Formula	System	Functional	Remark	Result
La-doped wurtzite GaN with La on 8.33% of cation sites	(0001) film, in-plane biaxial strain +2%, a single quasi-random Ga44La4N48 configuration, best (lowest) unconstrained path found for reversing P in 48 f.u.	r²SCAN+rVV10	not checked against measurements	energy barrier for polarization reversal 81.8 meV per formula unit
polar Pca2₁ Hf0.5Zr0.5O2 containing Mn on 6.25% of cation sites together with compensating O-site vacancies on 3.12% of O sites	0 GPa, one Hf15Zr15Mn2O62 quasirandom supercell, spatially uniform +P to −P switching, tetragonal pathway	PBEsol	not checked against measurements	energy barrier for polarization reversal 41.6 meV per formula unit; energy of the switched state referenced to the as-built state, dopants staying on the same sites 21.1 meV per formula unit; Ps along c (ΔP/2) 46.5 μC/cm2
ZrO2 (polar orthorhombic, Pca2_1) co-doped with Gd on 6.25% and Ge on 3.12% of cation sites, with charge-compensating vacancies on 1.56% of the O sublattice	zero external stress, one special quasi-random Zr29Gd2GeO63 cell, domain-wall-free switching with interchange of the spacer and polar layers	r2SCAN	not checked against measurements	energy barrier for polarization reversal 28.1 meV per formula unit; energy of the switched state referenced to the as-built state, dopants staying on the same sites 22.6 meV per formula unit; Ps along c (ΔP/2) 43.1 μC/cm2
polar o-Hf0.5Zr0.5O2 co-doped on the cation sublattice with Ca (6.25%) and W (6.25%)	0 GPa, one Hf14Zr14Ca2W2O64 quasirandom supercell, spatially uniform +P to −P switching, tetragonal pathway	r²SCAN+rVV10	not checked against measurements	energy barrier for polarization reversal 35.1 meV per formula unit; energy of the switched state referenced to the as-built state, dopants staying on the same sites -9.2 meV per formula unit; Ps along c (ΔP/2) 52.7 μC/cm2
Y-doped wurtzite Al0.83Sc0.17N with Y on 12.5% of cation sites	unstressed, one Al34Sc8Y6N48 SQS, uniform polarity inversion across the flat-layer hexagonal state	r2SCAN	not checked against measurements	energy barrier for polarization reversal 152.6 meV per formula unit; energy of the switched state referenced to the as-built state, dopants staying on the same sites -0.5 meV per formula unit
polar o-phase HfO2 with Zr replacing 75% of the cations plane by plane, in adjacent cation planes normal to its a axis	lowest unconstrained ferroelectric switching pathway identified for 32 f.u., Zr24Hf8O64 supercell, zero external stress	LDA	not checked against measurements	energy barrier for polarization reversal 46.1 meV per formula unit
Gd-doped wurtzite GaN with Gd on 25% of cation sites	unstressed, one Ga36Gd12N48 SQS, uniform polarity inversion across the flat-layer hexagonal state	PBEsol	not checked against measurements	energy barrier for polarization reversal 306.4 meV per formula unit; energy of the switched state referenced to the as-built state, dopants staying on the same sites 9.3 meV per formula unit
polar o-ZrO2 with 6.25% of the cations replaced by Y, placed by filling adjacent cation planes normal to its b axis in turn, and 1.56% of the O sites vacant for compensation	tetragonal-phase-mediated homogeneous ferroelectric switching, Zr30Y2O63 supercell, zero external stress	r2SCAN	not checked against measurements	energy barrier for polarization reversal 25.2 meV per formula unit; energy of the switched state referenced to the as-built state, dopants staying on the same sites 5.1 meV per formula unit
polar orthorhombic (Pca21) HfO2 with W on 12.5% of the cation sites and compensating vacancies on 6.25% of the cation sites	stress-free, one quasi-random Hf26W4O64 cell, uniform polarization reversal with the polar and spacer layers swapping roles	r²SCAN+rVV10	not checked against measurements	energy barrier for polarization reversal 32.5 meV per formula unit; energy of the switched state referenced to the as-built state, dopants staying on the same sites 4.7 meV per formula unit; Ps along c (ΔP/2) 43.1 μC/cm2
tellurium-doped HfO2 in the polar Pca2_1 phase, Te on 6.25% of cation sites	0 GPa, one Hf30Te2O64 quasirandom supercell, spatially uniform +P to −P switching, tetragonal pathway	PBEsol	not checked against measurements; the tetragonal structure is distorted	energy barrier for polarization reversal 95.9 meV per formula unit; energy of the switched state referenced to the as-built state, dopants staying on the same sites 2.2 meV per formula unit; Ps along c (ΔP/2) 50.3 μC/cm2
polar Pca2₁ HfO2 containing Pb on 3.12% of cation sites together with compensating O-site vacancies on 1.56% of O sites	zero external stress, one special quasi-random Hf31PbO63 cell, domain-wall-free switching with interchange of the spacer and polar layers	HSE06 on r²SCAN+rVV10 geometries	not checked against measurements; may be too low, as this method's own top may lie elsewhere; another path to the same state is lower	energy barrier for polarization reversal 54.7 meV per formula unit
wurtzite AlN with Cr on 25% of the cation sites	stress-free, one quasi-random Al36Cr12N48 cell, uniform polarization reversal through the layered hexagonal structure	HSE06 on r²SCAN+rVV10 geometries	not checked against measurements; a structure has almost no gap, so the k-mesh may be too coarse; an electronic state is unsure	energy barrier for polarization reversal 58.3 meV per formula unit
polar Pca2₁ Hf0.5Zr0.5O2 containing B on 6.25% of cation sites together with compensating O-site vacancies on 1.56% of O sites	0 GPa, one Hf15Zr15B2O63 quasirandom supercell, spatially uniform +P to −P switching, cross-plane oxygen motion through Pbcm	HSE06 on r²SCAN+rVV10 geometries	not checked against measurements	energy barrier for polarization reversal 257.6 meV per formula unit
polar orthorhombic (Pca21) ZrO2 with Ge on 12.5% of the cation sites, with the dopants clustered on neighbouring sites	stress-free, Zr28Ge4O64 cell, uniform polarization reversal with the polar and spacer layers swapping roles	r2SCAN	not checked against measurements	energy barrier for polarization reversal 14.1 meV per formula unit; energy of the switched state referenced to the as-built state, dopants staying on the same sites 2.6 meV per formula unit; Ps along c (ΔP/2) 33.1 μC/cm2
wurtzite GaN with 4.17% Zn on the cation sublattice and 4.17% O on the anion sublattice	zero external stress, single Ga46Zn2N46O2 SQS cell, lowest-lying free (unconstrained) switching path found, 48-f.u. cell	r²SCAN+rVV10	not checked against measurements	energy barrier for polarization reversal 117.9 meV per formula unit
Ca and Hf co-doped wurtzite GaN (25% and 25% of cation sites, respectively)	zero external stress, single Ga24Ca12Hf12N48 SQS cell, lowest-lying free (unconstrained) switching path found, 48-f.u. cell	LDA	not checked against measurements	energy barrier for polarization reversal 40.3 meV per formula unit